Simulation summary

formula, space group, functional, magnetic moment per atom [μB per atom]
KLiSi2O5, P21, r2SCAN meta-GGA, 0.0